compound; space group; method; volume [Å³/atom]
Si2SO3; C2; PBEsol; 16.7
Rh3CoRu3Ti intermetallic; Pmm2; PBEsol; 13.3
CoNi3 intermetallic; I4/mmm; SevenNet-0 (machine-learned potential); 10.9
Cs3Au2I; C2/c; HSE06; 54.9